DFT-r2SCAN run on monoclinic Mg6SSe2Te3 in Pm, no. 6 finished: shortest S–neighbor distance in the first coordination shell = 2.482 angstrom, longest S bond length in the first coordination shell = 2.532 angstrom
DFT-PBEsol run on K2CaSn2S4 in C2/m finished: shortest S–neighbor distance in the first coordination shell = 2.476 angstrom, longest S bond length in the first coordination shell = 2.820 angstrom
DFT-r2SCAN run on Pb2SSe in C2/m finished: shortest S–neighbor distance in the first coordination shell = 2.998 angstrom, longest S bond length in the first coordination shell = 3.023 angstrom
DFT-r2SCAN run on monoclinic CuAg2C3N3S3 in Cm, no. 8 finished: shortest S–neighbor distance in the first coordination shell = 1.657 angstrom, longest S bond length in the first coordination shell = 1.659 angstrom
r2SCAN+D3(BJ) run on monoclinic HfSn2S5Se in Cm, no. 8 finished: shortest S–neighbor distance in the first coordination shell = 2.521 angstrom, longest S bond length in the first coordination shell = 2.627 angstrom
DFT-HSE06 run on InGaS2Se in Cm finished: shortest S–neighbor distance in the first coordination shell = 2.323 angstrom, longest S bond length in the first coordination shell = 2.524 angstrom
DFT-r2SCAN run on monoclinic Y4Te3S4 in C2/m, no. 12 finished: shortest S–neighbor distance in the first coordination shell = 2.684 angstrom, longest S bond length in the first coordination shell = 2.758 angstrom
DFT-r2SCAN run on rhombohedral Pb3Sn2S4Se in R3m, no. 160, +1.6% (0001) biaxial strain, out-of-plane dimension fixed finished: shortest S–neighbor distance in the first coordination shell = 2.955 angstrom, longest S bond length in the first coordination shell = 3.040 angstrom
DFT-HSE06 run on monoclinic Cs2SrMg2S4 in C2/m, no. 12 finished: shortest S–neighbor distance in the first coordination shell = 2.386 angstrom, longest S bond length in the first coordination shell = 2.511 angstrom
HSE06+D3 run on monoclinic antimony sulfobromide in C2/m, no. 12 finished: shortest S–neighbor distance in the first coordination shell = 2.459 angstrom, longest S bond length in the first coordination shell = 2.655 angstrom
DFT-r2SCAN run on monoclinic Cu2SiS3 finished: shortest S–neighbor distance in the first coordination shell = 2.098 angstrom, longest S bond length in the first coordination shell = 2.325 angstrom
DFT-r2SCAN run on LaYTl2S4 in P2/m finished: shortest S–neighbor distance in the first coordination shell = 2.766 angstrom, longest S bond length in the first coordination shell = 3.322 angstrom